DFT results

## 2 QL α-In2Se3 film (AcBbA BcCaB from bottom to top, four-coordinate sides face to face), -1% equibiaxial strain, bottom-up stacking notation, uppercase anions
HSE06 on r2SCAN+rVV10 geometries results
remark: not checked against measurements; a layer's own planes slip at some shifts, so it may keep its form only by symmetry
mean electrostatic potential at the upper layer's atoms minus the lower's: -2.8 mV

## antiparallel bilayer HfS2 with AbC AcB stacking, under a normal load of 8 GPa, stacking sequence read from the bottom, uppercase = anion
rev-vdW-DF2 with spin-orbit coupling results
remark: not checked against measurements
mean electrostatic potential at the upper layer's atoms minus the lower's: -3.8 mV